DFT results

| Compound | Symmetry | Case | Method | Remark | Distance from Ca to Ge (the 3 nearest Ge among the neighbors of Ca and of its starting site) [Å] | Stretching force constant between Ca and Ge (the 3 nearest Ge among the neighbors of Ca and of its starting site) [eV/Å²] | Distance from Ca to Ge (the 4th nearest Ge among the neighbors of Ca and of its starting site) [Å] | Stretching force constant between Ca and Ge (the 4th nearest Ge among the neighbors of Ca and of its starting site) [eV/Å²] |
|---|---|---|---|---|---|---|---|---|
| zinc-blende GeSi | F-43m, No. 216 | point defect Ca(Si), ordered model, charge -2, Ca relaxed off the site | HSE06 | from a small supercell, whose images affect the defect strongly | 2.80 | 4.7 | 2.84 | 4.4 |